DFT results

Cu2NiSn [P4/mmm] (-4.5% uniaxial strain along [110], other dimensions held) was studied in WC, where its density of states within about 0.2 eV of the Fermi level equals 0.407 states/eV per atom, its mean Fermi velocity equals 7.471 10⁵ m/s, its energy relative to the unstrained cell equals 25.27 meV/atom and its uniaxial stress, positive in tension equals -14.69 GPa.